Within SevenNet-l3i5 (machine-learned potential), a neutral Cd-on-Te antisite in rhombohedral Cd2SeTe in R3m (28-atom cell, from the pure elements) is found to have a defect formation enthalpy ΔH_f of 1.99 eV. Within DFT-PBE, the (110) surface of tetragonal WSi2 in I4/mmm (6.8 Å film) is found to have a density of states within about 0.2 eV of the Fermi energy of 0.697 states/eV per atom. Within DFT (LDA), Sb substituting for Sn in trigonal SnTiS4 in P3m1 (1 in 4) (remark: doubtful: it includes the strain energy of another functional's geometry) is found to have a substitution energy of 0.96 eV. Within vdW-DF-C09, rock-salt InAs (remark: doubtful) is found to have a density of states within about 0.4 eV of the Fermi energy of 0.518 states/eV per atom. Within MACE-MPA-0 (machine-learned potential), a neutral Si vacancy (site 3 of 3) in orthorhombic SnSi5Ge6 in Pmm2 (24-atom cell, from the pure elements) is found to have a defect formation enthalpy ΔH_f of 2.12 eV. Within MS2, a slab model of the (111) surface of Au (about 7 Å thick, with Fe for the outermost Au) is found to have a work function Φ of 4.49 eV. Within revPBE, a (110) slab of CsCl-type TiRu (8.7 Å film) is found to have a work function Φ of 4.39 eV. A (010) slab of orthorhombic MoW3Si8 in Cmmm (3.9 Å film) was studied in DFT-r2SCAN, where its surface energy σ equals 2.55 J m-2. A (11-20) slab of trigonal GaIn2P3 in P3m1 (10.1 Å film) was studied in DFT-PBEsol, where its average distance from each atom to its closest neighbor equals 2.432 Å, its z_max − z_min of the slab's atomic positions equals 8.796 Å and its shortest interatomic distance equals 2.315 Å. Within DFT-PBE, orthorhombic KRb3Cs2Br6 in Cmmm is found to have an avg. distance from K to its 8 NNs of 3.664 Å. Within DFT-PBE, a (001) slab of monoclinic Hf2S3O in P2_1 (13.1 Å film) is found to have a CBM depth below vacuum of 3.84 eV. A (010) slab of monoclinic AlGa3P2As2 in Cm (9.8 Å film) was studied in DFT-r2SCAN, where its ionization potential (IP) equals 5.49 eV. Within DFT-PBE, the (100) surface of alpha-ThSi2-type LaSi2 in I41/amd (6.5 Å film) (remark: doubtful) is found to have a density of states within about 0.2 eV of the Fermi energy of 0.672 states/eV per atom. The neutral O self-interstitial in low cristobalite (SiO2) (24-atom cell, O-rich) was studied in MACE-MPA-0 (machine-learned potential), where its defect formation enthalpy ΔH_f equals 1.78 eV. orthorhombic BiGaSrBa5O2 in Pmm2 was studied in r²SCAN+rVV10, where its density of states within about 0.4 eV of the Fermi energy equals 0.322 states/eV per atom. Within EAM (force field), the (10-10) surface of hcp Ag in P63/mmc (4.9 Å film) is found to have a surface energy σ of 0.65 J m-2. As measured, Ag (Fm-3m) has a mean surface energy of 1.14 J/m² (crystal-vapor). Within DFT-r2SCAN, trigonal WPN in P3m1 is found to have a Hill shear modulus of 155.3 GPa, a Young's modulus (Voigt–Reuss–Hill average) of 388.5 GPa, a formation energy referenced to the P-6m2 phases of WN2 and WP2 of -77.79 meV per atom, a ν_H of 0.251, a polycrystalline longitudinal sound velocity of 6.733 km/s and an aggregate shear-wave velocity V_S of 3.885 km/s. Within PET-MAD-S 1.6 (machine-learned potential), a (010) slab of orthorhombic PdPtSi2 in Pmc2_1 (6.0 Å film) is found to have a surface energy σ of 2.02 J m-2. Hf8B3NO4 in R-3m was studied in DFT-PBEsol, where its density of states within about 0.4 eV of the Fermi energy equals 0.286 states/eV per atom and its formation energy referenced to the R-3m phases of Hf2BO and Hf2NO equals -31.89 meV per atom. trigonal BiBr3 in P-31m was studied in PBE+D3(BJ), where its unit-cell parameter a equals 7.132 Å and its c equals 6.413 Å. Within DFT-r2SCAN, a neutral P-on-B antisite (next to 2 N) in orthorhombic B3NP2 in Imm2 (30-atom cell) is found to have a maximum host-atom displacement of 0.527 Å. Within DFT-PBEsol, the neutral S self-interstitial in rock-salt GdS (32-atom cell) (remark: not the ground state) is found to have a maximum host-atom displacement of 0.310 Å. Within DFT-PBE, orthorhombic TiHfSi2O8 in Immm is found to have an avg. distance from Hf to its 6 NNs of 2.057 Å. Cd substituting for Li in tetragonal LiF in I4/mmm (under +0.5% of biaxial strain in the (001) plane, 1 in 16) was studied in DFT (LDA) (remark: doubtful: it includes the strain energy of another functional's geometry), where its substitution energy equals 6.72 eV. Within DFT-PBEsol, a (10-10) slab of 4H-SiC in P6_3mc (10.7 Å film, hydrogen-capped) is found to have a calculated E_g^dir of 2.451 eV. In the lab, bulk SiC (3C, F-43m) shows a smallest direct gap of 6.0 eV (298 K). Within PW91, monoclinic VTi3O8 in C2/m is found to have a net spin moment of 0.08 μB per atom. A (11-20) slab of hexagonal LiNa2SbO4 in P-6m2 (7.2 Å film) was studied in DFT-PBEsol, where its work function Φ equals 4.34 eV. A sheet of Bi2Sb2S3Te3 in C2/m (2 layers) was studied in HSE06@PBE, where its calculated E_g^dir equals 0.910 eV. Within DFT-PBEsol, the (110) surface of Heusler MnCo2Si in Fm-3m (5.9 Å film) is found to have a net spin moment of 1.04 μB per atom. Within DFT-PBEsol, a (0001) slab of epsilon-Fe (15.4 Å film) (remark: doubtful) is found to have a surface energy σ of 3.31 J m-2. In the lab, Fe (δ, Im-3m) shows a mean surface energy of 1.91 J/m² (at melting point, in argon, zero creep). Within DFT-r2SCAN, orthorhombic Al3NPAs in Imm2 is found to have a calculated E_g^dir of 0.869 eV. Within DFT-PBE, a (001) slab of β-AlGaO3 (16.7 Å film) is found to have a CBM depth below vacuum of 4.85 eV.